Computed values

Q: What does r²SCAN give for an O atom (bonded to 2 In and 1 Zn; 3.30 Å from the defect) at an O vacancy (charge +2; the missing O was bonded to 2 In and 1 Zn; nearest metals In at 2.2 Å, Ga at 2.4 Å, Zn at 2.7 Å, Ga at 3.0 Å and In at 3.0 Å) in amorphous InGaZnO4 (remark: such values missed their lab check; a learned potential made the glass)?
A: The C_Q(¹⁷O) is 3.05 MHz and the asymmetry parameter η of the electric field gradient tensor is 0.37.

Q: What does r²SCAN give for an O atom (bonded to 1 In, 1 Ga and 1 Zn; to 1 In, 1 Ga and 2 Zn without the defect; 3.40 Å from the defect) at an O vacancy holding one H (charge -1; as H on metal; the missing O was bonded to 1 In and 2 Ga; nearest metals In at 1.6 Å, Ga at 1.7 Å, Ga at 2.0 Å, Zn at 3.4 Å and In at 3.8 Å) in amorphous indium gallium zinc oxide with an atomic ratio of In:Ga:Zn = 1:2:1 (remark: such values missed their lab check; a learned potential made the glass; metals trap two of the electrons, and in HSE06 such forms are almost never as stable as charge +1)?
A: The C_Q(¹⁷O) is 4.44 MHz and the asymmetry parameter η of the electric field gradient tensor is 0.37.

Q: What does HSE06 on r2SCAN geometries give for an O atom (bonded to 3 Zn; to 4 Zn without the defect; 3.53 Å from the defect) at interstitial H (charge +1; as a hydroxyl; nearest metals Zn at 2.5 Å, Zn at 2.5 Å, Zn at 2.5 Å, Zn at 2.9 Å and Ga at 2.9 Å) in amorphous oxide of Ga and Zn in the atomic ratio 1:2 (remark: such values missed their lab check; a learned potential made the glass)?
A: The C_Q(¹⁷O) is 5.29 MHz.

Task: estimate the LAK on r2SCAN geometries result for an O atom (bonded to 1 In and 3 Zn; 3.30 Å from the defect) at an O vacancy (charge 0; the missing O was bonded to 2 Ga and 1 Zn; nearest metals Ga at 1.3 Å, Ga at 1.7 Å, Zn at 2.3 Å, Ga at 3.1 Å and Zn at 3.1 Å) in amorphous indium gallium zinc oxide with an atomic ratio of In:Ga:Zn = 1:3:6 (remark: such values missed their lab check; a learned potential made the glass).
Answer: C_Q(¹⁷O) 1.57 MHz

Q: What does r2SCAN with semicore states give for an O atom (bonded to 2 In and 1 Ga at 1.87 to 2.16 Å) in amorphous indium gallium zinc oxide with an atomic ratio of In:Ga:Zn = 4:2:3 (undefected host, quenched structure no. 6) (remark: such values missed their lab check; a learned potential made the glass)?
A: The C_Q(¹⁷O) is 4.58 MHz.

Task: estimate the r2SCAN with semicore states result for an O atom (bonded to 1 In, 1 Ga and 2 Zn at 1.89 to 2.52 Å) in amorphous indium gallium zinc oxide with an atomic ratio of In:Ga:Zn = 2:1:3 (undefected host, quenched structure no. 1) (remark: such values missed their lab check; a learned potential made the glass; the sign means little, as η is near 1).
Answer: C_Q(¹⁷O) 3.41 MHz

Q: What does r2SCAN with semicore states give for an O atom (bonded to 4 In at 2.11 to 2.28 Å) in amorphous In2O3 (undefected host, quenched structure no. 3) (remark: such values missed their lab check; a learned potential made the glass)?
A: The C_Q(¹⁷O) is 1.89 MHz.

Q: What does r²SCAN give for an O atom (bonded to 2 In, 1 Ga and 1 Zn at 1.96 to 2.19 Å) in amorphous indium gallium zinc oxide with an atomic ratio of In:Ga:Zn = 2:2:1 (undefected host, quenched structure no. 5) (remark: such values missed their lab check; a learned potential made the glass)?
A: The C_Q(¹⁷O) is 4.61 MHz and the asymmetry parameter η of the electric field gradient tensor is 0.75.